Computed values

crystal & symmetry & functional & remark & result \\
\hline
C26H24CoN2O12 & P-1 & r2SCAN+rVV10 & - & mean atomic spin moment of cobalt including its induced spin density 3 μB \\
lithium iron nitride (LiFeN) & Pnma & r2SCAN & - & mean atomic spin moment of iron including its induced spin density 3.16 μB \\
vanadium gold antimonide (V6AuSb) & Pm-3 & r2SCAN & With all its spins parallel, the crystal lies 45 meV per spin above this order in r2SCAN, which is far less than in the model. So its spins don't follow the model, and none of these values can be relied on & mean atomic spin moment of vanadium including its induced spin density 1.61 μB \\
C22H32CoN2O10 & P1 & r2SCAN+rVV10 & - & mean atomic spin moment of cobalt including its induced spin density 3 μB \\